Q: What does PBEsol (partly with r²SCAN force constants) + T-matrix and Boltzmann transport give for Mn on Si's site in β-Si3N4 [P63/m] (charge -2, 5 unpaired electrons, no free-carrier scattering, 1e20 defects/cm³) (remark: the same calculation in r2SCAN missed its lab check on dopants that give free carriers; the defect's scattering is probably a little low; leaves out scattering by the defect's spin or reorientation; this method makes the pure crystal's conductivity far too high)?
A: The defect contribution to the mean phonon scattering rate at 2 THz is 2.7 ns⁻¹, the defect contribution to the mean phonon scattering rate at 3 THz is 42 ns⁻¹, the defect contribution to the mean phonon scattering rate at 4 THz is 230 ns⁻¹, the defect contribution to the mean phonon scattering rate at 6 THz is 200 ns⁻¹, the defect contribution to the mean phonon scattering rate at 8 THz is 190 ns⁻¹ and the defect contribution to the mean phonon scattering rate at 12 THz is 140 ns⁻¹.

Task: estimate the r²SCAN + T-matrix and Boltzmann transport result for Y on Mg's site in MgO [Fm-3m] (charge +1, no free-carrier scattering, 1e20 defects/cm³) (remark: this method missed its lab check on dopants that give free carriers; the defect's scattering is probably a little low).
Answer: defect contribution to the mean phonon scattering rate at 2 THz 0.65 ns⁻¹, defect contribution to the mean phonon scattering rate at 3 THz 3.9 ns⁻¹, defect contribution to the mean phonon scattering rate at 4 THz 24 ns⁻¹, defect contribution to the mean phonon scattering rate at 6 THz 180 ns⁻¹, defect contribution to the mean phonon scattering rate at 8 THz 90 ns⁻¹ and defect contribution to the mean phonon scattering rate at 12 THz 180 ns⁻¹

Q: What does r²SCAN + T-matrix and Boltzmann transport give for substitutional antimony (SbSi) in Si-I (1E20 defects/cc, defect charge +1, free-carrier scattering off) (remark: this method missed its lab check on dopants that give free carriers)?
A: The defect contribution to the mean phonon scattering rate at 1 THz is 0.37 ns⁻¹, the defect contribution to the mean phonon scattering rate at 1.5 THz is 2.7 ns⁻¹, the defect contribution to the mean phonon scattering rate at 2 THz is 17 ns⁻¹, the defect contribution to the mean phonon scattering rate at 3 THz is 300 ns⁻¹, the defect contribution to the mean phonon scattering rate at 4 THz is 85 ns⁻¹ and the defect contribution to the mean phonon scattering rate at 6 THz is 68 ns⁻¹.

Task: estimate the HSE06 (partly with r²SCAN force constants) + T-matrix and Boltzmann transport result for C on O's site in β-Ga2O3 [C2/m] (threefold (two tetrahedral Ga neighbors) O site, neutral, C relaxed off the site, 1e20 defects/cm³) (remark: the same calculation in r2SCAN missed its lab check; the longest shear waves are probably too slow).
Answer: defect contribution to the mean phonon scattering rate at 1 THz 0.20 ns⁻¹

Q: What does HSE06 (partly with r²SCAN force constants) + T-matrix and Boltzmann transport give for a zirconium-on-tin substitution (ZrSn) in rutile SnO2 [P42/mnm] (charge q = 0, n_def = 1×10²⁰ cm⁻³) (remark: the same calculation in r2SCAN missed its lab check)?
A: The defect contribution to the mean phonon scattering rate at 1.5 THz is 0.18 ns⁻¹, the defect contribution to the mean phonon scattering rate at 2 THz is 0.63 ns⁻¹, the defect contribution to the mean phonon scattering rate at 3 THz is 36 ns⁻¹, the defect contribution to the mean phonon scattering rate at 4 THz is 17 ns⁻¹, the defect contribution to the mean phonon scattering rate at 6 THz is 13 ns⁻¹ and the defect contribution to the mean phonon scattering rate at 8 THz is 20 ns⁻¹.

Q: What does HSE06 (partly with r²SCAN force constants) + T-matrix and Boltzmann transport give for Sc on C's site in 4H-SiC [P63mc] (4H polytype, hexagonal (h) C site, charge +1, Sc relaxed off the site, like an interstitial beside a vacancy, no free-carrier scattering, 1e20 defects/cm³) (remark: the same calculation in r2SCAN missed its lab check on dopants that give free carriers; the defect's scattering is probably a little low; from a small supercell, whose images affect the defect strongly)?
A: The defect contribution to the mean phonon scattering rate at 2 THz is 0.44 ns⁻¹, the defect contribution to the mean phonon scattering rate at 3 THz is 2.7 ns⁻¹, the defect contribution to the mean phonon scattering rate at 4 THz is 11 ns⁻¹, the defect contribution to the mean phonon scattering rate at 6 THz is 180 ns⁻¹, the defect contribution to the mean phonon scattering rate at 8 THz is 250 ns⁻¹ and the defect contribution to the mean phonon scattering rate at 12 THz is 220 ns⁻¹.

Q: What does HSE06 (partly with r²SCAN force constants) + T-matrix and Boltzmann transport give for an aluminum-on-indium substitution (AlIn) in hexagonal InN (charge q = 0, n_def = 1×10²⁰ cm⁻³) (remark: the same calculation in r2SCAN missed its lab check)?
A: The defect contribution to the mean phonon scattering rate at 0.5 THz is 0.016 ns⁻¹, the defect contribution to the mean phonon scattering rate at 1 THz is 0.25 ns⁻¹, the defect contribution to the mean phonon scattering rate at 1.5 THz is 1.2 ns⁻¹, the defect contribution to the mean phonon scattering rate at 2 THz is 3.8 ns⁻¹, the defect contribution to the mean phonon scattering rate at 3 THz is 28 ns⁻¹ and the defect contribution to the mean phonon scattering rate at 4 THz is 53 ns⁻¹.

Q: What does HSE06 (partly with r²SCAN force constants) + T-matrix and Boltzmann transport give for In on Ga's site in zinc-blende GaP [F-43m] (neutral, 1e20 defects/cm³) (remark: the same calculation in r2SCAN missed its lab check)?
A: The defect contribution to the mean phonon scattering rate at 0.5 THz is 0.0051 ns⁻¹, the defect contribution to the mean phonon scattering rate at 1 THz is 0.11 ns⁻¹, the defect contribution to the mean phonon scattering rate at 1.5 THz is 1.1 ns⁻¹, the defect contribution to the mean phonon scattering rate at 2 THz is 14 ns⁻¹ and the defect contribution to the mean phonon scattering rate at 3 THz is 46 ns⁻¹.

Q: What does HSE06 (partly with r²SCAN force constants) + T-matrix and Boltzmann transport give for a sulfur-on-oxygen substitution (SO) in wurtzite ZnO [P63mc] (charge q = 0, n_def = 1×10²⁰ cm⁻³) (remark: the same calculation in r2SCAN missed its lab check)?
A: The defect contribution to the mean phonon scattering rate at 1.5 THz is 0.99 ns⁻¹, the defect contribution to the mean phonon scattering rate at 2 THz is 6.2 ns⁻¹, the defect contribution to the mean phonon scattering rate at 3 THz is 43 ns⁻¹ and the defect contribution to the mean phonon scattering rate at 4 THz is 31 ns⁻¹.

Task: estimate the HSE06 (partly with r²SCAN force constants) + T-matrix and Boltzmann transport result for a gold-on-gallium substitution (AuGa) in cubic GaAs (1E20 defects/cc, defect charge -2, free-carrier scattering off) (remark: the same calculation in r2SCAN missed its lab check on dopants that give free carriers; the defect's scattering is probably a little low; from a small supercell, whose images affect the defect strongly).
Answer: defect contribution to the mean phonon scattering rate at 0.5 THz 0.073 ns⁻¹, defect contribution to the mean phonon scattering rate at 1 THz 7.1 ns⁻¹, defect contribution to the mean phonon scattering rate at 1.5 THz 62 ns⁻¹, defect contribution to the mean phonon scattering rate at 2 THz 38 ns⁻¹, defect contribution to the mean phonon scattering rate at 3 THz 61 ns⁻¹ and defect contribution to the mean phonon scattering rate at 4 THz 14 ns⁻¹

Task: estimate the HSE06 (partly with r²SCAN force constants) + T-matrix and Boltzmann transport result for an arsenic-on-oxygen substitution (AsO) in m-HfO2 (threefold-coordinated O site, charge state -1, As displaced off-site on relaxation, free-carrier scattering neglected, defect concentration 1×10²⁰ cm⁻³) (remark: the same calculation in r2SCAN missed its lab check on dopants that give free carriers; the defect's scattering is probably a little low; the host's anharmonic force constants fit less well than usual).
Answer: defect contribution to the mean phonon scattering rate at 1.5 THz 9.9 ns⁻¹, defect contribution to the mean phonon scattering rate at 2 THz 79 ns⁻¹, defect contribution to the mean phonon scattering rate at 3 THz 100 ns⁻¹, defect contribution to the mean phonon scattering rate at 4 THz 96 ns⁻¹, defect contribution to the mean phonon scattering rate at 6 THz 140 ns⁻¹ and defect contribution to the mean phonon scattering rate at 8 THz 140 ns⁻¹

Task: estimate the HSE06 (partly with r²SCAN force constants) + T-matrix and Boltzmann transport result for a boron-on-germanium substitution (BGe) in zinc-blende Ge0.5Si0.5 (ordered host, 1×10²⁰ defects per cm³ in charge state -1, excluding free-carrier scattering) (remark: the same calculation in r2SCAN missed its lab check on dopants that give free carriers; the real, disordered material conducts heat much less well).
Answer: defect contribution to the mean phonon scattering rate at 0.5 THz 0.0078 ns⁻¹, defect contribution to the mean phonon scattering rate at 1 THz 0.13 ns⁻¹, defect contribution to the mean phonon scattering rate at 1.5 THz 0.68 ns⁻¹, defect contribution to the mean phonon scattering rate at 2 THz 2.5 ns⁻¹, defect contribution to the mean phonon scattering rate at 3 THz 26 ns⁻¹ and defect contribution to the mean phonon scattering rate at 4 THz 84 ns⁻¹

Q: What does r²SCAN + T-matrix and Boltzmann transport give for a silver-on-indium substitution (AgIn) in ZB InP (1E20 defects/cc, defect charge -2, free-carrier scattering off) (remark: this method missed its lab check on dopants that give free carriers; the defect's scattering is probably a little low; the change in the bonds probably reaches beyond the atoms calculated)?
A: The defect contribution to the mean phonon scattering rate at 0.5 THz is 0.029 ns⁻¹, the defect contribution to the mean phonon scattering rate at 1 THz is 0.83 ns⁻¹, the defect contribution to the mean phonon scattering rate at 1.5 THz is 24 ns⁻¹, the defect contribution to the mean phonon scattering rate at 2 THz is 46 ns⁻¹ and the defect contribution to the mean phonon scattering rate at 3 THz is 38 ns⁻¹.

Task: estimate the r²SCAN + T-matrix and Boltzmann transport result for Y on In's site in ZnInGaO4 [R3m] (ordered model, neutral, 1e20 defects/cm³) (remark: this method missed its lab check; the real, disordered material conducts heat much less well).
Answer: defect contribution to the mean phonon scattering rate at 0.5 THz 0.0024 ns⁻¹, defect contribution to the mean phonon scattering rate at 1 THz 0.037 ns⁻¹, defect contribution to the mean phonon scattering rate at 1.5 THz 0.18 ns⁻¹, defect contribution to the mean phonon scattering rate at 2 THz 0.56 ns⁻¹, defect contribution to the mean phonon scattering rate at 3 THz 13 ns⁻¹ and defect contribution to the mean phonon scattering rate at 4 THz 5.8 ns⁻¹

Task: estimate the HSE06 (partly with r²SCAN force constants) + T-matrix and Boltzmann transport result for substitutional tin (SnC) in C [Fd-3m] (charge q = 0, n_def = 1×10²⁰ cm⁻³) (remark: the same calculation in r2SCAN missed its lab check; from a small supercell, whose images affect the defect strongly).
Answer: defect contribution to the mean phonon scattering rate at 4 THz 8.4 ns⁻¹, defect contribution to the mean phonon scattering rate at 6 THz 630 ns⁻¹, defect contribution to the mean phonon scattering rate at 8 THz 210 ns⁻¹, defect contribution to the mean phonon scattering rate at 12 THz 69 ns⁻¹, defect contribution to the mean phonon scattering rate at 16 THz 110 ns⁻¹ and defect contribution to the mean phonon scattering rate at 24 THz 110 ns⁻¹

Q: What does PBEsol (partly with r²SCAN force constants) + T-matrix and Boltzmann transport give for hydrogen at an interstitial site (H_i) in wurtzite AlN (1E20 defects/cc, defect charge +1, free-carrier scattering off) (remark: the same calculation in r2SCAN missed its lab check on dopants that give free carriers; the defect's scattering is probably a little low; rough, as an atom is too loosely held to be harmonic)?
A: The defect contribution to the mean phonon scattering rate at 2 THz is 380 ns⁻¹, the defect contribution to the mean phonon scattering rate at 3 THz is 74 ns⁻¹, the defect contribution to the mean phonon scattering rate at 4 THz is 51 ns⁻¹, the defect contribution to the mean phonon scattering rate at 6 THz is 50 ns⁻¹, the defect contribution to the mean phonon scattering rate at 8 THz is 100 ns⁻¹ and the defect contribution to the mean phonon scattering rate at 12 THz is 140 ns⁻¹.